Simulation summary

trigonal CaAg2Se2(11-20) (P-3m1, no. 164), 8.6 Å film by PET-OMat-S (machine-learned potential) → surface formation energy 0.42 J/m2
CsPbBr3 (Cmcm), (100) surface, 6.7 Å film by DFT-LDA (remark: doubtful: it includes the strain energy of another functional's geometry) → surface formation energy 0.29 J/m2